Task: estimate the LAK on r²SCAN+rVV10 geometries result for HfS2 (P-3m1) with Ta on 2.08% of the Hf sites (3.1×10²⁰ cm⁻³) (bulk layered crystal, periodic array of neutral dopants, at the undoped r2SCAN+rVV10 lattice, no spin-orbit coupling) (remark: not checked against measurements; its carriers are neither clearly free nor bound).
Answer: theoretical mean energy of the majority-spin Ta d level in the gap (above the valence band edge) 1.57 eV, theoretical bottom of the majority-spin Ta d level in the gap (above the valence band edge) 1.41 eV, theoretical top of the majority-spin Ta d level in the gap (above the valence band edge) 1.64 eV, filling of the majority-spin Ta d level in the gap 28 % and share on Ta of the majority-spin Ta d level in the gap 44 %

Q: What does TASK on r²SCAN+rVV10 geometries give for HfS2 (P-3m1) with Ta on 11.1% of the Hf sites (1.7×10²¹ cm⁻³) (bulk layered crystal, periodic array of neutral dopants, at the undoped r2SCAN+rVV10 lattice, no spin-orbit coupling) (remark: not checked against measurements; its carriers are neither clearly free nor bound)?
A: The theoretical mean energy of the majority-spin Ta d level in the gap (above the valence band edge) is 1.77 eV, the theoretical bottom of the majority-spin Ta d level in the gap (above the valence band edge) is 1.46 eV, the theoretical top of the majority-spin Ta d level in the gap (above the valence band edge) is 2.05 eV, the filling of the majority-spin Ta d level in the gap is 30 % and the share on Ta of the majority-spin Ta d level in the gap is 54 %.